DFT results

Calculations on orthorhombic MgFeIrS<sub>4</sub> (space group Imma) with r²SCAN yield a mass density of 5.20 g/cm^3, an energy above the convex hull of competing phases of 72 meV atom⁻¹ and an energy of cohesion of 4.40 eV/atom.
Calculations on CsSn2IrS6 (space group P-31m) with GGA-PBE yield a mass density of 4.04 g/cm^3 and an energy of cohesion of 3.97 eV/atom.
With r²SCAN, we obtain for hexagonal KZnSb (space group P6<sub>3</sub>/mmc) a mass density of 4.02 g/cm^3, an energy above the convex hull of competing phases of -107 meV atom⁻¹ and an energy of cohesion of 2.15 eV/atom.
With r²SCAN+U, we obtain for orthorhombic CsCoO<sub>2</sub> (space group Ima2) a mass density of 5.16 g/cm^3.
Calculations on tetragonal B<sub>2</sub>CN (space group P-4m2) with r²SCAN yield a mass density of 3.15 g/cm^3, an energy above the convex hull of competing phases of 325 meV atom⁻¹, an energy of cohesion of 6.60 eV/atom and a N(E<sub>F</sub>) of 0.14 per eV per atom.
Calculations on Cr2Mn2Ge2C (space group I4/mmm) with r²SCAN+rVV10 yield a mass density of 6.29 g/cm^3, an energy above the convex hull of competing phases of 58 meV atom⁻¹, an energy of cohesion of 4.40 eV/atom and a N(E<sub>F</sub>) of 0.47 per eV per atom.
Calculations on V3Cr2OsSi2 (space group P-4m2) with r²SCAN yield a mass density of 8.20 g/cm^3, an energy of cohesion of 5.20 eV/atom and a N(E<sub>F</sub>) of 0.49 per eV per atom.
Calculations on D024 HfPt<sub>3</sub> (spin-paired calculation) with GGA-PBE yield a mass density of 19.28 g/cm^3, an energy of cohesion of 6.83 eV/atom and a N(E<sub>F</sub>) of 0.09 per eV per atom.
Calculations on TlF (space group Pbcm) with r²SCAN+rVV10 yield a mass density of 9.03 g/cm^3 and an energy of cohesion of 3.49 eV/atom. In the lab, TlF (Pbcm) shows a density of 8.2 g/cm³ and a cohesive energy of 582 kJ/mol (heats of formation).
With r²SCAN+U, we obtain for triclinic FeWF<sub>6</sub> (space group P-1) a mass density of 5.29 g/cm^3 and an energy above the convex hull of competing phases of -43 meV atom⁻¹.
With r²SCAN+rVV10, we obtain for triclinic PbC<sub>6</sub>ClF (space group P1) a mass density of 4.38 g/cm^3, an energy above the convex hull of competing phases of 68 meV atom⁻¹ and an energy of cohesion of 6.36 eV/atom.
Calculations on hexagonal Zr<sub>3</sub>Fe<sub>3</sub>Ga<sub>2</sub>Si (space group P-62m) with GGA-PBE yield a mass density of 7.19 g/cm^3, an energy above the convex hull of competing phases of 55 meV atom⁻¹, an energy of cohesion of 5.30 eV/atom and a N(E<sub>F</sub>) of 0.57 per eV per atom.